Simulation summary

ZrGeS2Se2 (#164)
functional: rVV10
theoretical density: 4.539 g/cm^3
⟨dNN⟩: 2.606 Å
a: 3.686 Å
unit-cell edge length c: 12.00 Å
avg. NN distance at the Zr site (6 neighbors): 2.587 Å

SnHfO3 (#11)
functional: r2SCAN
theoretical density: 7.942 g/cm^3
⟨dNN⟩: 2.131 Å
a: 5.408 Å
b-axis length: 3.401 Å
unit-cell edge length c: 8.075 Å
conventional unit-cell parameter β: 103.7 deg

Fe2RuZn3 (#123)
functional: PBEsol
theoretical density: 9.064 g/cm^3
⟨dNN⟩: 2.529 Å
a: 3.040 Å
unit-cell edge length c: 8.107 Å
first-shell ⟨d⟩ at the Zn site: 2.671 Å

Ni6SiGa (#123)
functional: r2SCAN
theoretical density: 8.698 g/cm^3
⟨dNN⟩: 2.446 Å
a: 3.503 Å
unit-cell edge length c: 7.001 Å
avg. NN distance at the Ga site (12 neighbors): 2.504 Å

V5Cr (#123)
functional: r2SCAN
theoretical density: 6.587 g/cm^3
⟨dNN⟩: 2.537 Å
a: 2.946 Å
unit-cell edge length c: 8.908 Å
first-shell ⟨d⟩ at the V site: 2.710 Å

Ta3Te4 (#176)
functional: r2SCAN
theoretical density: 9.556 g/cm^3
⟨dNN⟩: 2.809 Å
a: 10.78 Å
unit-cell edge length c: 3.636 Å
avg. NN distance at the Ta site (8 neighbors): 2.879 Å

SnGe2S6 (#15)
functional: r2SCAN
theoretical density: 3.327 g/cm^3
⟨dNN⟩: 2.239 Å
a: 12.99 Å
b-axis length: 12.99 Å
unit-cell edge length c: 5.999 Å
conventional unit-cell parameter β: 115.9 deg

LuAu2In2 (#139)
functional: r2SCAN
theoretical density: 11.93 g/cm^3
⟨dNN⟩: 2.828 Å
a: 4.141 Å
unit-cell edge length c: 12.96 Å
avg. NN distance at the Lu site (16 neighbors): 3.529 Å

Ir2SOCl2 (#6)
functional: HSE06+D3
theoretical density: 7.898 g/cm^3
⟨dNN⟩: 2.213 Å
S–neighbour distance averaged over the 3 closest atoms: 2.310 Å
O–neighbour distance averaged over the 3 closest atoms: 2.087 Å

Mg2SiTe4 (I-42m)
functional: r2SCAN
theoretical density: 4.010 g/cm^3
⟨dNN⟩: 2.602 Å
a: 6.636 Å
unit-cell edge length c: 11.04 Å
average Te nearest-neighbor distance: 2.521 Å

ZrV3C4 (#47)
functional: PBEsol
theoretical density: 6.218 g/cm^3
⟨dNN⟩: 2.079 Å
a: 3.006 Å
b-axis length: 4.272 Å
unit-cell edge length c: 6.075 Å
avg. NN distance at the V site (6 neighbors): 2.118 Å

VS2IBr (#2)
functional: r2SCAN+D3(BJ)
theoretical density: 4.306 g/cm^3
⟨dNN⟩: 2.375 Å
a: 6.417 Å
b-axis length: 6.632 Å
unit-cell edge length c: 7.520 Å
avg. NN distance at the V site (9 neighbors): 2.590 Å

PrIrSi (#129)
functional: PBEsol
theoretical density: 10.39 g/cm^3
⟨dNN⟩: 2.638 Å
a: 4.052 Å
unit-cell edge length c: 7.033 Å
avg. NN distance at the Ir site (4 neighbors): 2.441 Å

MgBePb2As4 (#82)
functional: r2SCAN
theoretical density: 5.937 g/cm^3
⟨dNN⟩: 2.432 Å
a: 5.885 Å
unit-cell edge length c: 12.07 Å
avg. NN distance at the Pb site (4 neighbors): 2.728 Å

In4NPAs2 (#38)
functional: r2SCAN
theoretical density: 5.618 g/cm^3
⟨dNN⟩: 2.396 Å
a: 4.078 Å
b-axis length: 8.190 Å
unit-cell edge length c: 11.58 Å
average In nearest-neighbor distance: 2.331 Å

Y2VSbO8 (#119)
functional: r2SCAN
theoretical density: 4.729 g/cm^3
⟨dNN⟩: 1.873 Å
a: 7.183 Å
unit-cell edge length c: 6.513 Å
avg. NN distance at the Sb site (4 neighbors): 1.865 Å

SrTiN2 (#166)
functional: r2SCAN
theoretical density: 5.299 g/cm^3
⟨dNN⟩: 2.256 Å
a: 3.200 Å
unit-cell edge length c: 17.33 Å
avg. NN distance at the Ti site (6 neighbors): 2.151 Å

KTl3Br4 (Pm-3m)
functional: r2SCAN
theoretical density: 5.445 g/cm^3
⟨dNN⟩: 3.334 Å
a: 6.667 Å
K–neighbour distance averaged over the 6 closest atoms: 3.334 Å
Tl–neighbour distance averaged over the 6 closest atoms: 3.334 Å

CuCd2As2O8 (#2)
functional: r2SCAN
theoretical density: 5.302 g/cm^3
⟨dNN⟩: 1.793 Å
a: 4.937 Å
b-axis length: 5.744 Å
unit-cell edge length c: 6.993 Å
avg. NN distance at the Cd site (5 neighbors): 2.270 Å

In3TiAl2Sb6 (#25)
functional: PBEsol
theoretical density: 5.083 g/cm^3
⟨dNN⟩: 2.714 Å
a: 4.477 Å
b-axis length: 13.59 Å
unit-cell edge length c: 6.320 Å
avg. NN distance at the Ti site (4 neighbors): 2.703 Å

RbNaTiO3 (#63)
functional: HSE06
theoretical density: 3.768 g/cm^3
⟨dNN⟩: 2.095 Å
a: 5.898 Å
b-axis length: 11.05 Å
unit-cell edge length c: 5.529 Å
Rb–neighbour distance averaged over the 22 closest atoms: 3.373 Å

LiH3SO (C2/m)
functional: HSE06+D3
theoretical density: 1.405 g/cm^3
⟨dNN⟩: 1.335 Å
a: 7.754 Å
b-axis length: 9.343 Å
unit-cell edge length c: 4.058 Å
conventional unit-cell parameter β: 111.1 deg

GdOs2Si2 (#139)
functional: PBEsol
theoretical density: 11.93 g/cm^3
⟨dNN⟩: 2.540 Å
a: 4.121 Å
unit-cell edge length c: 9.734 Å
avg. NN distance at the Gd site (16 neighbors): 3.177 Å

W2HfSi2C5 (#156)
functional: r2SCAN
theoretical density: 8.837 g/cm^3
⟨dNN⟩: 1.960 Å
a: 3.196 Å
unit-cell edge length c: 14.07 Å
avg. NN distance at the Hf site (4 neighbors): 2.123 Å